Pd3 Sn4 [C2/m] was studied in DFT-r2SCAN, where its avg. distance from Pd to its 8 NNs equals 2.796 angstrom.
Al3 Au5 Pd1 Zr3 [Imm2] was studied in DFT-r2SCAN, where its avg. distance from Pd to its 8 NNs equals 2.846 angstrom.